r²SCAN predicts that the Σ3 (112)[1$\bar{1}$0] symmetric tilt CSL boundary in CsCl-type IrAl with Ir substituted by Mn (replacing Ir at the most open boundary site, coverage of one solute atom per 0.88 nm²) (remark: not checked against measurements) has a ΔE$_{seg}$ from a substitutional site in bulk IrAl (negative = attractive) of 0.50 eV.